Task: estimate the r2SCAN+U result for Sr6PbFe4O10Cl6 (P4/mmm).
Answer: shear modulus μ 25 GPa and Young modulus 65 GPa

Q: What does r2SCAN give for Sn<sub>5</sub>SiO<sub>3</sub> (P2<sub>1</sub>)?
A: The shear modulus μ is 24 GPa and the Young modulus is 59 GPa.

Task: estimate the r2SCAN+rVV10 result for ScHfTiB<sub>6</sub> (P-6m2).
Answer: shear modulus μ 247 GPa and Young modulus 551 GPa

Q: What does r2SCAN+rVV10 give for LiAuGa2Te4 (P-4m2)?
A: The shear modulus μ is 15 GPa and the Young modulus is 40 GPa.